First-principles data

At the r2SCAN meta-GGA level, monoclinic Zr$_{3}$PSe$_{3}$ (space group P2$_{1}$/m) shows a ΔE$_{f}$ of -1.59 eV per atom.
At the r2SCAN meta-GGA level, Li2CdSnS4 (space group Pmn21) shows a density of 3.39 g/cm3, an E$_{compound}$ − E$_{competing}$ phases of -11 meV atom⁻¹ and an atomisation energy per atom of 3.43 eV per atom.